First-principles data

We ran r2SCAN+rVV10 on Mg2ZnCl6 [P-31m, no. 162] and found that its distance to the next valence band is 0.00 eV.
When Na2LiAcBr6 [R3, no. 146] is calculated with r2SCAN+rVV10, the distance to the next valence band is 0.01 eV.
When KNaMg2Sb2 [P4mm] is calculated with r2SCAN+rVV10, the distance to the next valence band is 0.00 eV.
We ran r2SCAN+rVV10 on Ag3InGa8Se14 [Cm] and found that its distance to the next valence band is 0.10 eV.
When NaLi3Zr2S6 [C2/m, no. 12] is calculated with r2SCAN, the distance to the next valence band is 0.01 eV.
When AgNbO3 (silver niobate) [Pm-3m, no. 221] is calculated with r2SCAN, the distance to the next valence band is 0.33 eV.
When Cs5PaS5 [C2, no. 5] is calculated with r2SCAN+rVV10, the distance to the next valence band is 0.26 eV.
When BaZnTi2O6 [C2/c, no. 15] is calculated with r2SCAN, the distance to the next valence band is 0.13 eV.
When C16H16O5 [P21] is calculated with r2SCAN+rVV10, the distance to the next valence band is 0.00 eV.
When C38H22Br2N2O6Zn [P-1, no. 2] is calculated with r2SCAN+rVV10, the distance to the next valence band is 0.08 eV.
We ran r2SCAN+rVV10 on NaAgSrBr4 [Imma, no. 74] and found that its distance to the next valence band is 0.03 eV.
When BaB2H6 [R3m] is calculated with r2SCAN+rVV10, the distance to the next valence band is 1.08 eV.
When AgIr(SO4)2 [C2/m, no. 12] is calculated with r2SCAN, the distance to the next valence band is 0.29 eV.
When NaLiCaBr4 [Imma, no. 74] is calculated with r2SCAN+rVV10, the distance to the next valence band is 0.00 eV.
When Cd4Se3S [Pmn21] is calculated with r2SCAN+rVV10, the distance to the next valence band is 0.00 eV.
We ran r2SCAN on Na3Ho3SnS8 [R-3m, no. 166] and found that its distance to the next valence band is 0.00 eV.
When Fr2Ga2Sb2O7 [P-3m1, no. 164] is calculated with r2SCAN, the distance to the next valence band is 0.00 eV.
When C24H20O10S2 [P-1] is calculated with r2SCAN+rVV10, the distance to the next valence band is 0.26 eV.
We ran r2SCAN on CaSnV2O8 [C2/m, no. 12] and found that its distance to the next valence band is 0.13 eV.
We ran r2SCAN+rVV10 on Tl3ErBr6 [C2, no. 5] and found that its distance to the next valence band is 0.19 eV.
We ran r2SCAN+rVV10 on Ba3InAs3 [Pnma] and found that its distance to the next valence band is 0.00 eV.
When C19H11Br2NO [P-1, no. 2] is calculated with r2SCAN+rVV10, the distance to the next valence band is 0.02 eV.
We ran r2SCAN+rVV10 on CsCuZrSe3 [Cmcm] and found that its distance to the next valence band is 0.23 eV.
When FrK(ClO4)2 [R-3m] is calculated with r2SCAN, the distance to the next valence band is 0.00 eV.
When CsPbHoBr6 [P312, no. 149] is calculated with r2SCAN+rVV10, the distance to the next valence band is 0.55 eV.
We ran r2SCAN on Rb3LiCe2O6 [C2/m, no. 12] and found that its distance to the next valence band is 0.00 eV.
We ran r2SCAN+rVV10 on BaYAgSe2S [Cmcm, no. 63] and found that its distance to the next valence band is 0.05 eV.
When BiCuSF2 [Cmcm, no. 63] is calculated with r2SCAN, the distance to the next valence band is 0.14 eV.
We ran r2SCAN+rVV10 on Fr2LiAcCl6 [Fm-3m, no. 225] and found that its distance to the next valence band is 0.00 eV.
When C12H12CdI2N2 [C2/c, no. 15] is calculated with r2SCAN+rVV10, the distance to the next valence band is 0.00 eV.
We ran r2SCAN+rVV10 on KCaBiCl6 [P-31c, no. 163] and found that its distance to the next valence band is 0.00 eV.
We ran r2SCAN+rVV10 on K2Cd2TeSe2 [C2/m, no. 12] and found that its distance to the next valence band is 1.00 eV.